First-principles data

Formula & Case & Theory & Remark & Result \\
\hline
N at the Σ3 (111)[1$\bar{1}$0] STGB in bcc Mo & interstitial impurity, 2.91 impurity atoms per nm² & PBEsol + Landauer transport & the same calculation in r2SCAN missed its lab check on pure metals' clean boundaries & RA_doped − RA_clean -0.001 fΩ m²; specific resistance (resistance × area) 0.769 fΩ m²; mean electron reflection probability 49.0 %; Landauer conductance per unit cross-sectional area 0.6377 ×10¹⁵ S/m² \\
Mo at the Σ9 (221)[1-10] symmetric tilt grain boundary in fcc Cu & substituting for Cu, 5.21 solute atoms per nm² & LAK + Landauer transport & the same calculation in r2SCAN missed its lab check on pure metals' clean boundaries; the solute changed the boundary's structure; may not be converged & RA_doped − RA_clean 0.747 fΩ m²; specific resistance (resistance × area) 1.00 fΩ m²; mean electron reflection probability 53.3 %; Landauer conductance per unit cross-sectional area 0.5318 ×10¹⁵ S/m² \\
H at the asymmetric 70° grain boundary (10 -6 -4 1)/(8 -6 -2 -9) in hcp Ru & lowest arrangement found, 7.94 solute atoms per nm² & LAK + Landauer transport & the same calculation in r2SCAN missed its lab check on pure metals' clean boundaries; the solute changed the boundary's structure; a lower structure may exist & RA_doped − RA_clean 0.093 fΩ m²; specific resistance (resistance × area) 0.858 fΩ m²; electron reflection coefficient R (mean), (10 $\bar{6}$ $\bar{4}$ 1) side incidence 54.8 %; electron reflection coefficient R (mean), (8 $\bar{6}$ $\bar{2}$ $\bar{9}$) side incidence 60.2 %; Landauer conductance per unit cross-sectional area 0.6708 ×10¹⁵ S/m² \\